DFT results

| Formula | Symmetry | Case | Theory | Remark | Result | experimental value |
|---|---|---|---|---|---|---|
| HgCd2SeTe2 | Imm2, no. 44 | - | PET-MAD-S 1.6+D3(BJ) (machine-learned potential) | - | lowest zone-center optical phonon frequency (negative if imaginary) 13.72 cm-1 | - |
| PtCoCuAl | P4mm, no. 99 | - | DFT-r2SCAN | - | net magnetic moment μ 0.3 μ_B/atom | - |
| HfTiO4 | P-421m, no. 113 | - | DFT-PBEsol | - | volume per atom 11 Å³/atom | - |
| Hf3WFe8 | P3m1 | - | WC | - | net magnetic moment μ 0.9 μ_B/atom | - |
| Li4Au2GaPb | R3m, no. 160 | biaxial ε_∥ = -1%, (10-10) plane | DFT-PBEsol | - | calculated band gap 0.0 eV | - |
| Ge2TeSe | Pmc21, no. 26 | - | r²SCAN+rVV10 | doubtful: it includes the strain energy of another functional's geometry | heat of formation -0.1 eV atom⁻¹ | - |
| Ti7C3N4 | I4mm, no. 107 | - | LAK | - | density of electronic states g(E) within roughly 0.4 eV on either side of the Fermi level 0.319 states/eV per atom | - |
| GeSi3O8 | P3, no. 143 | under uniaxial strain of +1.6% in the [0001] direction | DFT (LDA) | - | hole eff. mass (directional harmonic avg.) 1.804 m_e | - |
| TiO2 | P3221 | - | HSEsol | - | calculated band gap 4.9 eV | TiO2 (tetragonal): band gap = 3.1 eV |
| Hf2TiNbN4 | Cmmm, no. 65 | biaxial ε_∥ = +1%, (001) plane | DFT-PBEsol | - | length of lattice vector a 6.312 Å; lattice parameter b 8.890 Å; lattice constant c 3.080 Å; theoretical density 10.64 g/cm3; avg. NN distance r_NN 2.187 Å; smallest first-neighbour distance of nitrogen 2.160 Å | - |
| CoNi3Si4 | R3, no. 146 | (0001)-plane biaxial strain: +2%, cell clamped out of plane | DFT-PBEsol | - | density of electronic states g(E) within roughly 0.2 eV on either side of the Fermi level 0.349 states/eV per atom | - |
| MgFe3Se4 | P-4m2 | spins ferromagnetic | rev-vdW-DF2 | - | length of lattice vector a 3.863 Å; lattice constant c 10.87 Å; theoretical density 5.200 g/cm3; avg. NN distance r_NN 2.413 Å | - |